Calculated properties

At the RPBE level, the TbPtSn (101) surface (Pnma) shows a dissociation barrier of adsorbed N2 (RPBE) of 2.22 eV, a RPBE activation energy for N2 dissociation from the gas phase of 1.95 eV, a final-state energy EFS for N2 dissociation (adjacent fragments, RPBE) of 0.71 eV, a RPBE transition-state energy for N2 dissociation of 1.95 eV and a RPBE E_ads(N2, molecular) of -0.27 eV.
According to RPBE, the (010) surface of TbPdGa2 (Cmcm) (remark: on (010), nearest to Ga) has a dissociation barrier of adsorbed N2 (RPBE) of 1.73 eV, a RPBE activation energy for N2 dissociation from the gas phase of 1.46 eV, a final-state energy EFS for N2 dissociation (adjacent fragments, RPBE) of 0.20 eV and a RPBE transition-state energy for N2 dissociation of 1.46 eV.